Computed values

crystal, space group, functional, Tc within anisotropic Migdal-Eliashberg theory at the r2SCAN level [K]
ReZn, P-6m2, anisotropic Eliashberg theory in r2SCAN, 4.5